First-principles data

## non-passivated (11-20) surface of 4H-SiC, O atom (bonded to H and C, and to Si of the surface) of intact adsorbed EtOH, at a coverage of 0.93/nm²
r2SCAN ΔSCF on r2SCAN+rVV10 geometries results
remark: at best metastable, as a reacted form is lower
O 1s core ionization energy (relative to the vacuum level of the surface with no adsorbate, calibrated using one experimental peak): 539.15 eV

## gaseous Sc(iPr)Cl2, name: dichloro(isopropyl)scandium
binary-encounter-Bethe (BEB) theory on Hartree-Fock orbitals with an ωB97M-V threshold results
remark: not checked against measurements
ionization rate constant K$_{iz}$ for Maxwellian electrons at T$_e$ = 2 eV: 4.2e-16 m³/s
ionization rate constant K$_{iz}$ for Maxwellian electrons at T$_e$ = 3 eV: 3.4e-15 m³/s
ionization rate constant K$_{iz}$ for Maxwellian electrons at T$_e$ = 5 eV: 2.3e-14 m³/s
ionization rate constant K$_{iz}$ for Maxwellian electrons at T$_e$ = 10 eV: 1.2e-13 m³/s

## clean (10-10) surface of GaN, Cl atom (in Cl4Si2; bonded to Si; one of 2 alike) of reacted Si2Cl6 (split into Cl4Si2 (on Ga and N) and 2 × Cl (on Ga)), at a coverage of 1.01/nm²
r2SCAN ΔSCF on r2SCAN+rVV10 geometries results
remark: not checked against measurements; other products may be lower
Cl 2p3/2 core-electron binding energy shift (ΔCEBE) relative to Cl bound to Si in an isolated Si$_2$Cl$_6$ molecule: -1.44 eV
Cl 2p3/2 CLS in the initial-state approximation, relative to Cl bonded to Si in isolated Si$_2$Cl$_6$ molecules: -0.15 eV
electronic relaxation part of the chlorine 2p3/2 XPS shift, referenced to Cl attached to Si in Si$_2$Cl$_6$ vapour: -1.29 eV

## BH$_2$ on Ru(0001) precovered with C5HF6O2 (hfac) at 1.3 per nm², 1.59 nm² cell, hfac: hexafluoroacetylacetonate
optB88-vdW//rev-vdW-DF2 results
remark: the same calculation in rev-vdW-DF2 missed its lab check on clean surfaces
formation energy referenced to gas-phase BH$_3$ and H$_2$: -2.14 eV

## wurtzite zinc monoxide, complex formed by Si on the Zn site and Ag on the Zn site (SiZn–AgZn), charge +2, spin 1/2, about C1 symmetry, nucleus: Zn with 4 O at 1.96 to 2.02 Å, 2.95 Å from the atom with the most spin
r2SCAN on HSE06 geometries results
⁶⁷Zn quadrupolar coupling constant C$_Q$: 9.44 MHz
∫(ρ↑ − ρ↓) dV over the atom's Voronoi cell: 0.009 electrons

## w-aluminium nitride, complex formed by Si on the Al site and Ge on the Al site (SiAl–GeAl), charge -1, spin 1/2, about Cs symmetry, nucleus: N with 4 Al at 1.87 to 1.91 Å, 3.39 Å from the atom with the most spin, mean of 2 alike
hybrid DFT (HSE06) results
remark: this charge is never the stable one
PAW-sphere p spin population of the atom: 0.012 electrons

## monoclinic HfO2 [P21/c], vacancy of O next to a vacancy of O, on the O site with 4 Hf neighbours at a mean 2.20 Å and the O site with 3 Hf neighbours at a mean 2.08 Å, net spin 1 μB at charge +1 and 0 μB at charge 0
DFT (r2SCAN) results
remark: the host also self-traps holes; such values missed their lab check
free-to-bound emission linewidth at 0 K (hole capture in charge state 0): 0.43 eV

## interstitial H in amorphous InGaZnO4 (cooled at 270 K/ps), 168-atom sample no. 2, Fermi level at the conduction band minimum, against ½H2
HISS results
remark: a learned potential made the glass; not checked against measurements
minimum formation energy among the sites for charge +1: -0.70 eV

## Si(100)-(2×1) with two H atoms per dimer, one at each end, V atom (in C6H18N3V; bonded to 3 N, and to Si of the surface) of the adsorbed product of the step Si-H* + V(NMe2)4 → Si-V(NMe2)3* + HNMe2, at a coverage of 0.85/nm²
r2SCAN ΔSCF on r2SCAN+rVV10 geometries results
remark: its lab check passed, but had no case like this; its calibration, in a metal, may not carry over; the product may have lower forms; about the mean of a spin-split line; less sure for a transition metal in a compound
V 2p3/2 core ionization energy (relative to the vacuum level of the surface with no adsorbate, calibrated using one experimental peak): 518.43 eV

## amorphous indium zinc oxide with an atomic In:Zn ratio of 2:1, In atom (bonded to 6 O; 3.98 Å from the defect) at two interstitial H from a split H2 (charge 0; as one H on metal and a hydroxyl; the metals nearest to either H are Zn at 1.8 Å, In at 2.0 Å, Zn at 2.5 Å, In at 2.6 Å and In at 2.6 Å)
LAK on r2SCAN geometries results
remark: such values missed their lab check, which had only other elements; a learned potential made the glass; the sign means little, as η is near 1
C_Q(¹¹⁵In): -156 MHz

## beta-trisilicon tetranitride, Tc on the Si site (TcSi), charge +2, spin 1/2, about Cs symmetry, nucleus: Tc with 4 N at 1.82 to 1.85 Å, part of the defect and with the most spin
hybrid DFT (HSE06) results
remark: transition-metal guests' couplings missed their lab check; the orbital term is left out, and may be large
smallest-magnitude principal value of the ⁹⁹Tc hyperfine tensor: -42.0 MHz
⁹⁹Tc hyperfine A-tensor eigenvalue with the middle absolute value: -326 MHz
principal value of A(⁹⁹Tc) largest in magnitude: -399 MHz
⁹⁹Tc isotropic HFCC from core polarisation alone: -70.3 MHz

## tellurobismuthite (dibismuth tritelluride), W on the Bi site (WBi), chemical potentials referenced to the elemental phases
rev-vdW-DF2 with HSE06 band edges results
remark: not checked against measurements
formation energy (E$_F$ = E$_g$/2): 2.51 eV
q minimizing the formation energy E$_f$(q) at E$_F$ = E$_g$/2 above the VBM: 0.00 e